- LiNa3Cl2I2 (C2, #5): r²SCAN+D3(BJ) (remark: doubtful: it includes the strain energy of another functional's geometry) energy of mixing ΔE_mix (reference states: Li2ClI and Na2ClI, both in space group I-42d) -0.866 meV per atom
- LiNaClI (Cc, #9): DFT-HSE06 (remark: doubtful: it includes the strain energy of another functional's geometry) energy of mixing ΔE_mix (reference states: Li2ClI and Na2ClI, both in space group I-42d) -3.276 meV per atom
- NaLi3Cl2I2 (C2): DFT-HSE06 (remark: doubtful: it includes the strain energy of another functional's geometry) energy of mixing ΔE_mix (reference states: Li2ClI and Na2ClI, both in space group I-42d) 2.482 meV per atom